We ran r²SCAN on Ca2Rh2GaSn3 (space group Cm) and found that its mean Bader charge (Ca) is 1.38 e, its mean Bader charge (Rh) is -1.19 e, its mean Bader charge (Ga) is -0.03 e and its mean Bader charge (Sn) is -0.11 e.

When K3ScZr2S6 (space group C2/m) is calculated with r²SCAN, the colour CIELAB (L*) is 46, the colour CIELAB (a*) is 3, the colour CIELAB (b*) is -19 and the colour CIELAB (C*) is 19.